DFT results

O1 Sc6 Sn2 (P3̄m1) by DFT-r2SCAN => mass density 4.84 g/cc, energy above the convex hull of competing phases 6 meV per atom, cohesive energy 4.87 eV atom⁻¹, electronic DOS g(E_F) 0.56 per eV per atom
Ga3 Ni1 Zr2 (R3̄m) by DFT-r2SCAN => mass density 7.72 g/cc, energy above the convex hull of competing phases 64 meV per atom, cohesive energy 4.70 eV atom⁻¹, electronic DOS g(E_F) 0.21 per eV per atom
C4 Hf1 Ti3 (R3̄m) by DFT-r2SCAN => mass density 7.15 g/cc, energy above the convex hull of competing phases 38 meV per atom, cohesive energy 7.33 eV atom⁻¹, electronic DOS g(E_F) 0.13 per eV per atom
Tl3TaSe4 (I-43m) by r2SCAN+rVV10 => mass density 7.55 g/cc, energy above the convex hull of competing phases -40 meV per atom, cohesive energy 3.95 eV atom⁻¹
Ca2 Cl1 Fe1 O3 (P4/nmm) by DFT-r2SCAN => mass density 3.63 g/cc, energy above the convex hull of competing phases 3 meV per atom, cohesive energy 5.27 eV atom⁻¹
Fe3 Ni8 (C2/m) by DFT-r2SCAN => mass density 8.86 g/cc, energy above the convex hull of competing phases 33 meV per atom, cohesive energy 4.74 eV atom⁻¹, electronic DOS g(E_F) 0.81 per eV per atom
Mn1 O3 Zr1 (R3c) by r2SCAN+U => mass density 5.28 g/cc, energy above the convex hull of competing phases 28 meV per atom
CsK(BH4)2 (R-3m) by DFT-r2SCAN => mass density 1.99 g/cc, energy above the convex hull of competing phases 2 meV per atom, cohesive energy 3.17 eV atom⁻¹